DFT results

Within r2SCAN+rVV10, the band of the O-H stretch of hydrogen-bonded OH bonded to Hf and Si (one mode per cell) at the reacting site after the step O-HfCl3* + H2O2 → O-HfCl2(OOH)* + HCl (earlier: HfCl4 binds at O-H and loses Cl as HCl) on α-cristobalite SiO2(101) with 4.9 single silanols per nm² (1.6 nm² cell) (remark: the product may have lower forms) is found to have a ⟨d⟩ of the stretching bonds of 0.980 Å, a longitudinal interatomic force constant (Cartesian IFC) of the bond of 42.0 eV/Å² and a d(H···O) of 2.10 Å.
Within PBEsol, the band of the C-H stretch of CH3 bonded to Si (the higher in wavenumber of 2 such; one mode per cell) at the reacting site after the step SiMe3(NMe2) → SiMe3* + NMe2* on pristine (0001) face of beta-Si3N4 (1.5 nm² cell) (remark: the product may have lower forms) is found to have a ⟨d⟩ of the stretching bonds of 1.099 Å.